Relaxed structures from a DFT study of the gas-phase ligand exchange HfH2Cl2 + AlH3 → HfH3Cl + AlH2Cl

They can include metastable forms and fragments. Learned potentials proposed many of the starting structures.

The reactants' complex (1 Al, 2 Cl, 5 H and 1 Hf atoms, singlet), relaxed in ωB97X-D3(BJ):
9
pbc="F F F"
Hf 0.704 -0.574 0.508
Cl 2.899 0.217 0.609
Cl 0.058 -1.583 2.512
H 0.731 -1.925 -0.728
H 0.396 0.466 -1.329
Al -1.078 0.922 -0.736
H -1.314 -0.617 -0.182
H -2.123 1.889 -1.382
H -0.274 1.204 0.729

An intermediate (1 Al, 2 Cl, 5 H and 1 Hf atoms, singlet), relaxed in ωB97X-D3(BJ):
9
pbc="F F F"
Hf 1.19 0.547 -0.25
Cl 3.141 1.481 0.61
Cl -0.033 0.055 1.84
H 1.847 -0.867 -1.212
H 0.563 1.9 -1.314
Al -1.626 -0.747 0.317
H -1.652 -2.311 0.496
H -0.58 -0.299 -0.891
H -2.85 0.24 0.404
